DFT results

* Sn2HfF8, neutral missing F atom (v_F) (site 3 of 3) in a sheet, 33-atom cell: DFT (r2SCAN) (remark: doubtful) valence band maximum below the vacuum level 4.5 eV
* (11-20) TiPo surface [#194], 5.6 Å film: DFT (LDA) density of states N(E) averaged over approximately EF ± 0.4 eV 1.193 states/eV per atom
* (110) SrScCuSSe2 surface [#63], 7.5 Å film: PET-MAD-S 1.6 (machine-learned potential) E_surf 0.7 J/m^2
* (010) GdSi surface [#62], 3.8 Å film: DFT (PBEsol) valence band maximum below the vacuum level 3.0 eV